{"formula": "gaseous SeCl(SH)", "case": "name: chloro(sulfanyl)selenium", "xc": "ωB97M-V//ωB97X-D3(BJ)", "change in the cation's energy on relaxing from the neutral's geometry [eV]": -0.37, "change in the anion's energy on relaxing from the neutral's geometry [eV]": -1.39}
{"formula": "gaseous Nb(OMe)", "case": "name: methoxoniobium", "xc": "ωB97M-V//ωB97X-D3(BJ)", "change in the cation's energy on relaxing from the neutral's geometry [eV]": -0.42, "change in the anion's energy on relaxing from the neutral's geometry [eV]": -0.02}
{"formula": "gaseous SbH2(SMe)", "case": "name: dihydrido(methanethiolato)antimony", "xc": "ωB97M-V//ωB97X-D3(BJ)", "change in the cation's energy on relaxing from the neutral's geometry [eV]": -0.36}
{"formula": "gaseous BMe", "case": "name: methylboron", "xc": "ωB97M-V//ωB97X-D3(BJ)", "change in the cation's energy on relaxing from the neutral's geometry [eV]": -0.06}
{"formula": "gaseous AlHFCl", "case": "name: chlorofluorohydridoaluminium", "xc": "ωB97M-V//ωB97X-D3(BJ)", "change in the cation's energy on relaxing from the neutral's geometry [eV]": -0.65}
{"formula": "gaseous SbOBr", "case": "name: bromooxoantimony", "xc": "ωB97M-V//ωB97X-D3(BJ)", "change in the cation's energy on relaxing from the neutral's geometry [eV]": -0.32, "change in the anion's energy on relaxing from the neutral's geometry [eV]": -0.22}
{"formula": "gaseous Zr(NEt2)4", "case": "name: tetrakis(diethylamido)zirconium", "xc": "ωB97M-V//ωB97X-D3(BJ)", "change in the cation's energy on relaxing from the neutral's geometry [eV]": -0.55}
{"formula": "gaseous AlMe2(CF3)", "case": "name: dimethyl(trifluoromethyl)aluminium", "xc": "ωB97M-V//ωB97X-D3(BJ)", "change in the cation's energy on relaxing from the neutral's geometry [eV]": -1.26}
{"formula": "gaseous MgH(vinyl)", "case": "name: hydrido(vinyl)magnesium", "xc": "ωB97M-V//ωB97X-D3(BJ)", "change in the cation's energy on relaxing from the neutral's geometry [eV]": -0.65}
{"formula": "gaseous Ta(NtBu)(NH2)2", "case": "name: diamido(tert-butylimido)tantalum", "xc": "ωB97M-V//ωB97X-D3(BJ)", "change in the cation's energy on relaxing from the neutral's geometry [eV]": -0.51, "change in the anion's energy on relaxing from the neutral's geometry [eV]": -0.01}
{"formula": "gaseous H2CS", "case": "name: thioformaldehyde", "xc": "ωB97M-V//ωB97X-D3(BJ)", "change in the cation's energy on relaxing from the neutral's geometry [eV]": -0.01, "change in the anion's energy on relaxing from the neutral's geometry [eV]": -0.19}
{"formula": "gaseous n-C6H14", "case": "name: hexane", "xc": "ωB97M-V//ωB97X-D3(BJ)", "change in the cation's energy on relaxing from the neutral's geometry [eV]": -0.87}
{"formula": "gaseous IrF6", "case": "name: iridium hexafluoride", "xc": "ωB97M-V//ωB97X-D3(BJ)", "change in the cation's energy on relaxing from the neutral's geometry [eV]": -0.20, "change in the anion's energy on relaxing from the neutral's geometry [eV]": -0.27}
{"formula": "gaseous Te(NHMe)2", "case": "name: bis(methylamido)tellurium", "xc": "ωB97M-V//ωB97X-D3(BJ)", "change in the cation's energy on relaxing from the neutral's geometry [eV]": -0.68}
{"formula": "gaseous Ni(CO)2(PF3)", "case": "name: dicarbonyl(trifluorophosphine)nickel", "xc": "ωB97M-V//ωB97X-D3(BJ)", "change in the cation's energy on relaxing from the neutral's geometry [eV]": -0.72, "change in the anion's energy on relaxing from the neutral's geometry [eV]": -0.25}
{"formula": "gaseous MgEtCl", "case": "name: chloro(ethyl)magnesium", "xc": "ωB97M-V//ωB97X-D3(BJ)", "change in the cation's energy on relaxing from the neutral's geometry [eV]": -0.66}